Calculated properties

- 21H-SiC (space group P3m1): r2SCAN with spin–orbit coupling undoped conductivity σ along lattice vector a divided by scattering time τ at 900 K 5.2e-05 ×10¹⁸ per Ω m s
- intermetallic AuIn₄ (space group Ccce, #68): r²SCAN EFG Vzz (Au) -0.91 ×10²¹ V/m², asymmetry parameter η of the Au EFG tensor 0.36, unsigned quadrupole coupling constant (QCC) of Au 12.0 MHz, highest Au NQR frequency 6.14 MHz